DFT results

With N12-SX, we obtain for C8 La1 [P6/mmm] a computed bandgap of 0.00 eV. With SG4, we obtain for Ba3 Lu2 O7 [I4/mmm] (under 3 GPa pressure) a density of states N(E) averaged over approximately EF ± 0.4 eV of 0.839 states/eV per atom. With hybrid DFT (HSE06), we obtain for Cu1 Pt2 Zn1 [I4/mmm] (remark: doubtful: it includes the strain energy of another functional's geometry) a heat of formation of -0.49 eV per atom. Calculations on Ag1 Al3 Y4 [I4/mmm] with r2SCAN+D3(BJ)-ATM yield a density of states N(E) averaged over approximately EF ± 0.2 eV of 0.524 states/eV per atom. Calculations on double perovskite MgLa2GeO6 with HSE12+SOC yield an atomic volume of 11.6 Å³/atom. With DFT (PBEsol), we obtain for Au6 Nb2 Ta1 [R-3m] (under 6 GPa pressure) a density of states N(E) averaged over approximately EF ± 0.2 eV of 0.285 states/eV per atom. Calculations on In4 S1 Se2 Te1 [Pm] with rVV10 (remark: without LO-TO splitting) yield a maximum zone-center phonon frequency (no LO-TO splitting) of 259 cm^-1. With PBEsol+SOC, we obtain for Eu2 O2 Se1 [P-3m1] (uniaxial strain ∥ [11-20]: -3%, transverse dimensions constant) a net magnetic moment μ of 2.39 μB per atom. With DFT (r2SCAN), we obtain for Ag2 Au1 Ni5 [Fmm2] a density of states N(E) averaged over approximately EF ± 0.4 eV of 1.021 states/eV per atom, a spin polarisation of the electronic states near the Fermi level of -68.34 % and a largest on-site spin moment of 0.713 μ_B. Calculations on Ag1 Cu2 Ir1 [P4/mmm] with HISS yield a lowest zone-centre optic mode frequency (negative when imaginary) of 81.96 cm^-1. Calculations on epsilon-Ni3N (under biaxial strain of -1.2% in the (10-10) plane) with r2SCAN+rVV10 yield a density of states N(E) averaged over approximately EF ± 0.2 eV of 0.544 states/eV per atom, an E(ε) − E(0) of 2.711 meV per atom and an average in-plane normal stress (+ tensile, − compressive) of -3.907 GPa. Calculations on Hf1 O6 Pb2 Ti1 [Cm] with PBEsol+U yield a harmonic average of the effective mass of holes over crystal directions of 1.189 m_e, a Hill shear modulus of 44.74 GPa, a VRH Young's modulus of 118.9 GPa, a highest phonon frequency at q = 0 for the cell used in the calculation of 787.4 cm^-1, an E_mix (ref. PbHfO3 and PbTiO3, both Ima2) of 3.600 meV per atom and a Poisson's ratio from the Hill-averaged bulk and shear moduli of 0.329. With hybrid DFT (HSE06), we obtain for Y6C2NO3 [C2/m] (at 6 GPa) a computed bandgap of 0.00 eV. Calculations on Al1 As4 In4 P1 [Imm2] with optPBE-vdW yield a heat of formation of -0.28 eV per atom. With OFR2, we obtain for Al4 As1 P3 [R3m] ((0001) biaxial strain, ε∥ = -1.5%, ε⊥ = 0) a computed bandgap of 1.31 eV. Calculations on Al3 Ru2 [I4/mmm] (uniaxial [100] strain of -1%) with DFT (r2SCAN) yield a density of states N(E) averaged over approximately EF ± 0.2 eV of 0.248 states/eV per atom, an E(ε) − E(0) of 1.187 meV per atom and a uniaxial normal stress (compression negative) of -2.825 GPa. Calculations on Al3 As2 B2 P3 [R3m] with hybrid DFT (HSE06) yield a computed direct gap Eg,dir of 1.351 eV. With r2SCAN+SOC, we obtain for Ga1 Pt2 Zn2 [P-3m1] a density of states N(E) averaged over approximately EF ± 0.2 eV of 0.401 states/eV per atom. With hybrid DFT (HSE06), we obtain for Ir1 Ru3 Sc2 [R-3m] a heat of formation of -0.53 eV per atom. Calculations on C4 Mo2 V1 W1 [Pmm2] with DFT (PBEsol) yield a heat of formation of -0.22 eV per atom. With PBE0, we obtain for Hg2Zn3S5 [R3m] (+1% uniaxial strain along [11-20]) an atomic volume of 22.3 Å³/atom. Calculations on As5 Ga2 Sb3 [R3m] with MACE-MPA-0 (machine-learned potential) (remark: without LO-TO splitting) yield a maximum zone-center phonon frequency (no LO-TO splitting) of 225 cm^-1. Calculations on As4 B2 Ga3 N1 [R3m] with PET-MAD-S 1.6 (machine-learned potential) yield a bulk modulus B0 of 103 GPa. With DFT (PBEsol), we obtain for Br4 Cs1 Li2 Rb1 [Amm2] a heat of formation of -1.78 eV per atom.